| Crystal | Symmetry | Case | Method | Mean lateral strain ε_lat [%] |
|---|---|---|---|---|
| Pb2 S1 Se1 | P4/mmm | +2% uniaxial strain along [001] | PBEsol | -0.180 |
| Ge1 Sb1 Sc1 Te4 | I-4m2 | +0.75% uniaxial strain along [001] | PBE | -0.051 |
| Al3 As2 Sb1 | P3m1 | -0.75% uniaxial strain along [1-100] | PBEsol | 0.190 |
| octalithium plumbate | R-3 | +1.6% uniaxial strain along [0001] | PBEsol | -0.348 |
| Pt1 S4 Sn1 | P3m1 | -2.4% uniaxial strain along [11-20] | PBE+D3(BJ) | 0.770 |
| Fe6 Ge1 Pt1 | P4/mmm | -2.4% uniaxial strain along [001] | PBE | 1.083 |
| Al1 In1 Te2 | R-3m | +2.4% uniaxial strain along [11-20] | PBE | -0.888 |
| Ti5RuAlC3 | R3m | +2% uniaxial strain along [0001] | LDA | -0.425 |
| Si3 Sn1 | P-4m2 | +2.25% uniaxial strain along [110] | PBE | -0.610 |
| Ge1 Si1 Sn2 | R3m | -2% uniaxial strain along [0001] | LDA | 0.599 |
| MgZnO2 | R-3m | -3% uniaxial strain along [0001] | PBEsol | 0.760 |
| W4GaAlC2 | P-6m2 | +0.5% uniaxial strain along [0001] | PBEsol | -0.230 |
| Mo1 S1 Ta1 Te3 | P3m1 | -1.2% uniaxial strain along [1-100] | rev-vdW-DF2 | 0.189 |
| In2GaSbAs2 | P3m1 | +0.8% uniaxial strain along [0001] | PBEsol | -0.201 |
| Ge4 Si3 Sn1 | P-4m2 | -1.6% uniaxial strain along [001] | PBE | 0.453 |
| Cd1 Te2 Zn1 | P-4m2 | -0.8% uniaxial strain along [001] | PBE | 0.301 |
| C1 Ge6 Sn1 | P3m1 | +2% uniaxial strain along [0001] | r2SCAN | -0.256 |
| C1 Hf5 N4 | R-3m | +1.5% uniaxial strain along [1-100] | PBE | -0.398 |
| N2 Nb1 Zr1 | P4/mmm | -2% uniaxial strain along [110] | PBE | 0.357 |
| As2 In5 P3 | R3m | +0.5% uniaxial strain along [0001] | PBEsol | -0.111 |
| LaYO3 | P3m1 | -0.75% uniaxial strain along [0001] | PBEsol | 0.186 |
| Ge1 Se4 Sn1 | P-3m1 | +1.2% uniaxial strain along [0001] | r2SCAN+D3(BJ) | -0.089 |
| Ag3 Cd1 | P63/mmc | +1.5% uniaxial strain along [0001] | PBEsol | -0.354 |
| Ga1 N3 Sc2 | I4/mmm | -2.4% uniaxial strain along [001] | PBEsol | 0.745 |